Simulation summary

[RPBE + defect scattering theory] titanium disilicide in Fddd, #70, Ar_Si center, a < b < c axis setting (remark: not checked against measurements): Tr(Δρ_0)/(3c) (c → 0) = 17.7 μΩ cm per at.%